[r2SCAN+rVV10, for the best-conducting or the mean polarisation] Ca2MgN [R-3m] (remark: above a zero of ε1 at 2.99 eV that is too damped to count): lowest plasmon energy for the electric field along the most conductive direction or averaged over directions = 4.86 eV
[PBEsol, for the best-conducting or the mean polarisation] Pd4In3Ga [Im-3m], wavelength: 633, thickness: 10 (remark: above a zero of ε1 at 2.63 eV that is too damped to count): lowest plasmon energy for the electric field along the most conductive direction or averaged over directions = 11.62 eV
[PBEsol, for the best-conducting or the mean polarisation] barium azide [P63/m], wavelength: 800, thickness: 10 (remark: above a zero of ε1 at 0.38 eV that is too damped to count): lowest plasmon energy for the electric field along the most conductive direction or averaged over directions = 1.17 eV
[r2SCAN, for the best-conducting or the mean polarisation] Li3Zn [Fm-3m]: lowest plasmon energy for the electric field along the most conductive direction or averaged over directions = 10.14 eV